GaN (gallium mononitride), Fe–N defect pair (Fe_Ga–N_i), charge +2, spin 2, about C1 symmetry, nucleus: Ga with 4 N at 1.93 to 1.96 Å, 3.18 Å from the atom with the most spin / r2SCAN on HSE06 geometries (remark: may be spin-contaminated; the isotropic part lacks core polarization; in a test radical the isotropic part was over 25% off the all-electron value) / isotropic ⁶⁹Ga hyperfine coupling a: 8.89 MHz / axial ⁶⁹Ga hyperfine coupling b (A∥ = a + 2b): 1.29 MHz